Compound  Space group  Theory  ⟨d_NN⟩ (Na site, 18-fold coordination) [Å]
monoclinic NaBaSi4  P2/m  PBEsol  3.625